Calculations on VFeIrGe [F-43m] with SevenNet-l3i5 (machine-learned potential) (remark: not the ground state) yield a mean atomic volume of 13.2 Å³/atom. Calculations on AlBAs2 [R3m] with DFT-PBEsol yield a mean atomic volume of 18.2 Å³/atom. With DFT-PBEsol, we obtain for ordered Sn0.5Si0.5O2 [F222] a mean atomic volume of 17.4 Å³/atom. With r2SCAN+D4, we obtain for Sb [Fm-3m] an average DOS within approximately ±0.2 eV of the Fermi level of 0.671 states/eV per atom and an average band velocity magnitude at EF of 14.43 10⁵ m/s.